{"formula": "tetragonal ZnMn2Te4", "sg": "I41/amd, No. 141", "case": "substitutional Cd on the Zn site, 1 of 4 replaced", "xc": "PBEsol+DMFT", "long-time d-shell moment in the paramagnet (maximum over sites) [μ_B]": 3.903, "maximum short-time (τ = 0) d-shell moment [μ_B]": 4.013}
{"formula": "tetragonal YMn2B2", "sg": "I4/mmm, No. 139", "case": "substitutional Al on the B site, 1 of 10 replaced", "xc": "PBEsol+DMFT", "long-time d-shell moment in the paramagnet (maximum over sites) [μ_B]": 1.389, "maximum short-time (τ = 0) d-shell moment [μ_B]": 2.349}
{"formula": "C-type lanthanum(III) oxide", "case": "substitutional Mo on the La site (site 1 of 2), 1 of 16 replaced", "xc": "PBEsol+DMFT", "long-time d-shell moment in the paramagnet (maximum over sites) [μ_B]": 2.811, "maximum short-time (τ = 0) d-shell moment [μ_B]": 2.970}
{"formula": "tetragonal Mn2FeB2", "sg": "P4/mbm, No. 127", "xc": "PBEsol+DMFT", "long-time d-shell moment in the paramagnet (maximum over sites) [μ_B]": 0.986, "maximum short-time (τ = 0) d-shell moment [μ_B]": 2.127, "mass enhancement factor": 2.569}
{"formula": "Ru3PtAl4", "sg": "R-3m", "case": "(11-20) surface, 4.2 Å film", "xc": "PBEsol+DMFT", "long-time d-shell moment in the paramagnet (maximum over sites) [μ_B]": 0.286, "maximum short-time (τ = 0) d-shell moment [μ_B]": 1.451, "mass enhancement factor": 1.289}
{"formula": "FePt3", "sg": "P4/mmm", "case": "Sb substituting for Fe, 1 in 8", "xc": "PBEsol+DMFT", "long-time d-shell moment in the paramagnet (maximum over sites) [μ_B]": 2.946, "maximum short-time (τ = 0) d-shell moment [μ_B]": 3.079}
{"formula": "monoclinic LaVO4 (lanthanum orthovanadate)", "sg": "P21/c, No. 14", "case": "substitutional S on the O site (site 2 of 4), 1 of 16 replaced", "xc": "PBEsol+DMFT", "long-time d-shell moment in the paramagnet (maximum over sites) [μ_B]": 0.000, "maximum short-time (τ = 0) d-shell moment [μ_B]": 1.526}
{"formula": "FeGe2 (iron digermanide)", "case": "slab model of the (100) surface, slab thickness of about 9 Å", "xc": "PBEsol+DMFT", "long-time d-shell moment in the paramagnet (maximum over sites) [μ_B]": 0.892, "maximum short-time (τ = 0) d-shell moment [μ_B]": 1.900, "mass enhancement factor": 2.053}
{"formula": "tetragonal WMo2O6", "sg": "P42/mnm, No. 136", "case": "(100) surface, 7.4 Å thick layer", "xc": "PBEsol+DMFT", "long-time d-shell moment in the paramagnet (maximum over sites) [μ_B]": 0.835, "maximum short-time (τ = 0) d-shell moment [μ_B]": 1.797, "mass enhancement factor": 1.734}
{"formula": "hexagonal CoMoP2", "sg": "P63/mmc, No. 194", "case": "neutral Co vacancy defect, 32-atom supercell", "xc": "PBEsol+DMFT", "long-time d-shell moment in the paramagnet (maximum over sites) [μ_B]": 0.081, "maximum short-time (τ = 0) d-shell moment [μ_B]": 1.734}
{"formula": "cubic Co2AlSi", "sg": "Fm-3m, No. 225", "case": "neutral Si on the Co site, 32-atom supercell", "xc": "PBEsol+DMFT", "long-time d-shell moment in the paramagnet (maximum over sites) [μ_B]": 0.285, "maximum short-time (τ = 0) d-shell moment [μ_B]": 1.321}
{"formula": "trigonal Fe2Rh3Cu", "sg": "P-3m1, No. 164", "case": "(10-10) surface, 3.6 Å thick layer", "xc": "PBEsol+DMFT", "long-time d-shell moment in the paramagnet (maximum over sites) [μ_B]": 3.033, "maximum short-time (τ = 0) d-shell moment [μ_B]": 3.159}